r2SCAN+rVV10 predicts that BaSn3O4 (#190) has a net magnetic moment μ of 0.0 μ_B/atom.
r2SCAN meta-GGA gives infinite-layer barium cuprate a maximum atomic magnetic moment μ_max of 0.44 Bohr magnetons, a saturation magnetic polarisation Js of 0.00 T, an abs((N_↑ − N_↓)/(N_↑ + N_↓)) at EF of 0.00 % and a FM stabilisation energy against the most favourable competing order of -20 meV per magnetic atom.
r2SCAN meta-GGA predicts that a (100) slab of La2Pd4Cu3 (#64) has a surface energy per unit area of 1.3 J/m^2.
Boltzmann equation in PET-MAD, on a structure that the potential relaxed and DFT didn't gives cadmium sulphide (#216) (temperature: 300) an off-diagonal fraction κOD/κL at room temperature (phonon Boltzmann transport, MLFF) of 1.33 %, a fractional four-phonon scattering rate Γ4/Γ_tot of heat-carrying phonons at room temperature from the Boltzmann transport equation (BTE) using an ML interatomic potential of 42.8 %, a thermal-conductivity-weighted median phonon mean free path at room temperature from the BTE with a machine-learning interatomic potential of 158.7 nm, a κ_lat (a axis, 300 K, MLIP-BTE) of 13.66 W/m-K, a lattice thermal conductivity along the b axis at room temperature from the Boltzmann transport equation with a machine-learning potential of 13.66 W/m-K and a lattice thermal conductivity along the c axis at room temperature (BTE, MLIP) of 13.66 W/m-K. As measured, CdS (greenockite, P63mc) has a thermal conductivity of 14 W/(m K) (in the basal plane). As measured, CdS (wurtzite, P63mc) has a thermal conductivity of 0.2 W/(cm K) (along c).